CaRh2Sn in Fm-3m by isotropic Eliashberg theory in PBEsol -> superconducting Tc within the isotropic approximation to Eliashberg theory 0.0 K
AlCoBi2O6 in No. 146 by r2SCAN+U -> density ρ 9.01 g/cc, decomposition energy (negative if stable) 88 meV per atom
Ag3O in No. 162 by r2SCAN+rVV10 -> hyperbolic bandwidth 0.00 eV, chroma C* 5, color coordinate L* 69, CIELAB a* 0.00, color coordinate b* -5, lowest plasma energy Ep over electric-field directions 1.73 eV
HfKS2 in No. 166 by r2SCAN+rVV10, for the best-conducting or the mean polarisation -> threshold energy for interband transitions to give ε″ = 1 (most conductive or averaged polarisation) 2.77 eV, energy of the lowest-lying plasmon mode for the most conducting or the mean polarization 1.91 eV